DFT results

TaCo5Al4 in P4/mmm / DFT (r2SCAN) / density of states within about 0.2 eV of the Fermi energy 0.347 states/eV per atom
CoNi5In2 in I4/mmm / r²SCAN-L / density of states within about 0.2 eV of the Fermi energy 0.880 states/eV per atom / spin polarisation near the Fermi level -68.96 % / maximum site-projected spin moment 1.533 Bohr magnetons
α-Pt2Si / r²SCAN-L / density of states within about 0.2 eV of the Fermi energy 0.253 states/eV per atom / Fermi-surface average of vF 10.58 10⁵ m/s
CoNiAl2 in Pmma, +2% biaxial strain in the (010) plane / DFT-PBEsol / density of states within about 0.2 eV of the Fermi energy 0.507 states/eV per atom / strain-induced change in total energy 6.896 meV per atom / mean in-plane normal stress in the tension-positive convention 5.347 GPa
Sn4SiC5 in R3m / r²SCAN+rVV10 / density of states within about 0.2 eV of the Fermi energy 0.178 states/eV per atom
Ge2MoZr2 in P4/mbm, tetragonal / revTPSS (remark: doubtful: the k-mesh, or the interpolation on it, may be too coarse) / density of states within about 0.2 eV of the Fermi energy 0.275 states/eV per atom
PtNb2S6 in C2/m, +1.2% biaxial strain in the (001) plane / r²SCAN+D3(BJ) / density of states within about 0.2 eV of the Fermi energy 0.129 states/eV per atom / strain-induced change in total energy 1.907 meV per atom / mean in-plane normal stress in the tension-positive convention 1.454 GPa
STeV in I2_12_12_1, orthorhombic / DFT (LDA) / density of states within about 0.2 eV of the Fermi energy 0.662 states/eV per atom / spin polarisation near the Fermi level 77.52 % / maximum site-projected spin moment 1.077 Bohr magnetons